According to r²SCAN, NbGaAl (Cmcm, orthorhombic) has an EFG tensor eigenvalue Vzz for Nb of -7.02 ×10²¹ V/m², an asymmetry parameter of the electric field gradient at Nb of 0.81, a Nb quadrupolar coupling constant CQ (absolute value) of 54.3 MHz, a highest zero-field quadrupole resonance frequency of the Nb nuclei of 8.56 MHz, an EFG tensor eigenvalue Vzz for Ga of 8.00 ×10²¹ V/m² and an asymmetry parameter of the electric field gradient at Ga of 0.56.
According to r²SCAN, ScRhF₆ (R-3, rhombohedral) has an EFG tensor eigenvalue Vzz for F of 15.0 ×10²¹ V/m² and an asymmetry parameter of the electric field gradient at F of 0.14.
According to r2SCAN+rVV10, CsK2LaI6 (R3) has an EFG tensor eigenvalue Vzz for Cs of 3.85 ×10²¹ V/m², an asymmetry parameter of the electric field gradient at Cs of 0.00, a Cs quadrupolar coupling constant CQ (absolute value) of 0.319 MHz, a highest zero-field quadrupole resonance frequency of the Cs nuclei of 0.068 MHz, an EFG tensor eigenvalue Vzz for La of -2.12 ×10²¹ V/m² and an asymmetry parameter of the electric field gradient at La of 0.00.
According to r²SCAN, Pd2Pt9Sb (P4/mmm) has an EFG tensor eigenvalue Vzz for Pd of -1.43 ×10²¹ V/m², an asymmetry parameter of the electric field gradient at Pd of 0.00, a Pd quadrupolar coupling constant CQ (absolute value) of 22.8 MHz, a highest zero-field quadrupole resonance frequency of the Pd nuclei of 6.83 MHz, an EFG tensor eigenvalue Vzz for Sb of -2.37 ×10²¹ V/m² and an asymmetry parameter of the electric field gradient at Sb of 0.00.